r2SCAN run on cubic yttrium sesquioxide, Sb_Y, Y site in a shell of 6 O, mean radius 2.28 Å, charge states -3 and -4 with net moments of 1 μB and 0 μB respectively (remark: it has rearranged away from the named sites; one charge is never the lowest (negative U); the same atoms are lower as another defect; such energies were too low in their lab check) finished: vertical photoionization energy (electron release from charge -4) = 1.31 eV
r2SCAN run on β-Ga2O3 (C2/m), Ca on Ga's site next to a vacancy of Ga, on the Ga site with 4 O neighbours at a mean 1.84 Å and the Ga site with 6 O neighbours at a mean 2.00 Å, net spin 1 μB at charge +1 and 2 μB at charge 0 (remark: the same atoms are lower as another defect; the spin is unsure; may be a broken-symmetry spin state; the host also self-traps holes; such energies were too low in their lab check) finished: vertical photoionization energy (hole release from charge +1) = 1.25 eV
r2SCAN run on c-elemental silicon, nearest-neighbor N_i–O_i pair, total magnetic moment 0 μB for q = +1 and 1 μB for q = 0 (remark: one charge is never the lowest (negative U); such energies were too low in their lab check) finished: vertical photoionization energy (electron release from charge 0) = 0.71 eV, vertical emission energy if radiative (hole capture at charge 0) = 0.06 eV